When Fe3PtPd2 (Pmmm, #47) is calculated with HSE06, the net magnetic moment is 1.8 μB per atom.
When Mn4FePtNi4 (110) (P4/m, #83) (18.8 Å thick film) is calculated with WC (remark: doubtful: the cells may differ in a second way, such as a distortion that only some of them made, so their differences needn't come from the stated change), the net magnetic moment is 2.1 μB per atom.
We ran r²SCAN on TaVGe (P-62m, #189) and found that its net magnetic moment is 0.4 μB per atom.
When RbGdO2 (11-20) (R-3m, #166) (5.3 Å thick film) is calculated with GGA-PBEsol, the net magnetic moment is 1.8 μB per atom.